At the MACE-MPA-0 (machine-learned potential) level, YScIn2O6 (R3) shows a Voigt–Reuss–Hill shear modulus of 61.58 GPa, an isotropic Young's modulus in the Voigt–Reuss–Hill (VRH) scheme of 162.7 GPa, a second-order elastic constant C11 of 257.2 GPa, a second-order elastic constant C12 of 130.8 GPa, a second-order elastic constant C13 of 102.0 GPa and a second-order elastic constant C33 of 199.2 GPa.

According to MACE-MPA-0 (machine-learned potential), zinc-blende SiGe (F-43m, cubic) has a Voigt–Reuss–Hill shear modulus of 42.90 GPa, an isotropic Young's modulus in the Voigt–Reuss–Hill (VRH) scheme of 108.1 GPa, a second-order elastic constant C11 of 115.4 GPa, a second-order elastic constant C12 of 55.10 GPa and a second-order elastic constant C44 of 54.33 GPa.